r²SCAN predicts that a (20-3)-oriented surface of Y3Au4Al7 (C2/m, monoclinic) has an E_vac − EF of 3.7 eV.
r²SCAN predicts that a (211)-oriented surface of B2 ScAl has an E_vac − EF of 3.5 eV.